Calculated properties

DFT-LDA gives GaIr$_2$U$_2$ (space group P4/mbm) a DOS near E$_F$ (about ±0.2 eV) of 1.996 states/eV per atom, a spin polarization near E$_F$ of 4.80 % and a largest atomic spin magnetic moment of 0.052 μB.
hybrid DFT (HSE06) gives Ru$_8$W (space group I4/mmm) a DOS near E$_F$ (about ±0.2 eV) of 0.865 states/eV per atom.
hybrid DFT (HSE06) gives NbHfPb$_2$O$_6$ (space group P4/mmm) (remark: doubtful) a DOS near E$_F$ (about ±0.2 eV) of 0.382 states/eV per atom.
DFT-LDA gives ZnZr$_4$Hf (space group P4/mmm) a DOS near E$_F$ (about ±0.2 eV) of 1.338 states/eV per atom.
DFT (r2SCAN) predicts that AgAuTa$_2$ (space group Pmma) has a DOS near E$_F$ (about ±0.2 eV) of 0.817 states/eV per atom.
DFT (r2SCAN) gives Ta2Ag3 (space group I4/mmm) a DOS near E$_F$ (about ±0.2 eV) of 0.704 states/eV per atom.
DFT (r2SCAN) gives I (elemental iodine) (space group I4/mmm) a DOS near E$_F$ (about ±0.2 eV) of 0.479 states/eV per atom and a mean carrier speed at the Fermi energy of 12.86 10⁵ m/s.
DFT (PBEsol) predicts that TaW2Al6 (space group C222) has a DOS near E$_F$ (about ±0.2 eV) of 0.724 states/eV per atom.